Simulation summary

HSE06 ΔSCF on r2SCAN+rVV10 geometries predicts that a surface Al atom (bonded to 3 N, and to Cl of the adsorbate; 0.1 Å above the adsorbate-free surface's top heavy atom) beside reacted HCl (split into Cl (on Al) and H (on N)) on bare, unpassivated (10-10) AlN (areal coverage of 1.08 per square nanometer) (remark: its lab check passed, but had no case like this; its calibration, in a metal, may not carry over; other products may be lower) has a core-level Al 2p3/2 binding energy (from the vacuum level of the adsorbate-free surface, calibrated to one measured line) of 78.23 eV. PBEsol predicts that Pt incorporated on the Al sublattice (Pt_Al) in C16 CuAl2 (remark: not checked against measurements) has a relaxation volume of -3.4 Å³, a slope of the formation energy with tensile biaxial strain in the (001) plane of -33 meV/% and a slope of the formation energy with tensile strain under uniaxial stress along [100] of -11 meV/%. a mean-field microkinetic model on RPBE//rev-vdW-DF2 (worse than guessing on published processes) gives thermal ALD of molybdenum films on Mo(110) from MoBr4, with NH3 as the second reactant (doses: 10 Pa for 2 s then 100 Pa for 10 s, with 5 s purges) (remark: this model missed its lab check; etching; that may be false, as this functional puts deposition too far uphill; etching may be this functional's error) a net Mo growth per cycle (400 °C) of -1.0 atoms/nm². r²SCAN predicts that TaReSi (Ima2, orthorhombic) (r2SCAN-optimized geometry with lattice parameters c < a < b) has a ballistic conductance per area (across the (111) plane) of 0.154 ×10¹⁵ S/m².